Compound; Symmetry; Case; Functional; Remark; Result
Hf2CrN3; Immm, orthorhombic; -; optB88-vdW; -; "near-Fermi-level density of states (DOS, window half-width ≈ 0.4 eV) 0.333 states/eV per atom; spin polarization ratio near the Fermi energy -17.60 %; maximum local spin moment 2.352 Bohr magnetons"
Nb14PtSn; Cmmm, orthorhombic; Zr(Nb) (site 6 of 6), 7.14% Zr; LDA; -; near-Fermi-level density of states (DOS, window half-width ≈ 0.4 eV) 1.074 states/eV per atom
UMo2O6; C2/m, monoclinic; -; PBEsol; doubtful; "near-Fermi-level density of states (DOS, window half-width ≈ 0.4 eV) 0.742 states/eV per atom; spin polarization ratio near the Fermi energy 61.28 %"
plumbic oxide; Pnma, orthorhombic; S(O) (4-fold site), 6.25% S; LDA; doubtful: the average over energy may be far from the value at the Fermi level itself, and can even change the other way; near-Fermi-level density of states (DOS, window half-width ≈ 0.4 eV) 0.289 states/eV per atom
ZrTiB; Cm, monoclinic; -; rSCAN; -; near-Fermi-level density of states (DOS, window half-width ≈ 0.4 eV) 0.765 states/eV per atom
ordered Ge1.5Si1.5C; Pm, monoclinic; -; r2SCAN; -; near-Fermi-level density of states (DOS, window half-width ≈ 0.4 eV) 0.140 states/eV per atom
Zr4Mo4CN7; Pm; neutral Mo vacancy (site 1 of 4), 32-atom cell; HSE06; -; near-Fermi-level density of states (DOS, window half-width ≈ 0.4 eV) 0.203 states/eV per atom
Ba2As; I4/mmm, tetragonal; -; HISS; -; near-Fermi-level density of states (DOS, window half-width ≈ 0.4 eV) 0.414 states/eV per atom
Zr3GeSi; Cmmm; -; TPSS; -; near-Fermi-level density of states (DOS, window half-width ≈ 0.4 eV) 0.723 states/eV per atom
CaNb6Sn6; P6/mmm; Bi substituting for Sn (site 2 of 3), 1 in 18; PBEsol; -; near-Fermi-level density of states (DOS, window half-width ≈ 0.4 eV) 0.517 states/eV per atom
TiVMo2O6; R3, rhombohedral; Nb(Ti), 1 in 4; r2SCAN+rVV10; doubtful: the cells may differ in a second way, such as a distortion that only some of them made, so their differences needn't come from the stated change; "near-Fermi-level density of states (DOS, window half-width ≈ 0.4 eV) 0.188 states/eV per atom; spin polarization ratio near the Fermi energy -2.19 %"
V5S8; C2/m; Cl substituting for V (site 3 of 3), 1 in 10; PBEsol; -; "near-Fermi-level density of states (DOS, window half-width ≈ 0.4 eV) 0.616 states/eV per atom; spin polarization ratio near the Fermi energy 13.59 %; net spin magnetization integrated over the cell 5.249 Bohr magnetons; maximum local spin moment 1.220 Bohr magnetons"
Ni3Ti-type TiPt3; -; Bi(Ti) (site 2 of 2), 1 in 12; PBEsol; -; near-Fermi-level density of states (DOS, window half-width ≈ 0.4 eV) 0.571 states/eV per atom
FePt3; P4/mmm, tetragonal; Ta(Fe), 1 in 8; PBEsol; -; "near-Fermi-level density of states (DOS, window half-width ≈ 0.4 eV) 0.901 states/eV per atom; spin polarization ratio near the Fermi energy -3.83 %; net spin magnetization integrated over the cell 4.748 Bohr magnetons; maximum local spin moment 3.333 Bohr magnetons"
CoPdSi; P4/nmm, tetragonal; Ge(Si), 1 in 8; LDA; -; near-Fermi-level density of states (DOS, window half-width ≈ 0.4 eV) 0.878 states/eV per atom
ordered Hf0.5Ti0.5C; P4/nmm, tetragonal; -; OFR2; -; near-Fermi-level density of states (DOS, window half-width ≈ 0.4 eV) 0.150 states/eV per atom